We ran DFT-PBEsol on bcc W Σ3 (112)[1-10] symmetric tilt grain boundary containing Cl solute (solute coverage of one atom per 0.74 nm²) (remark: the same calculation in r2SCAN missed its lab check) and found that its solute segregation energy to the lowest-energy site from a substitutional site in bulk W (negative if bound) is -0.70 eV.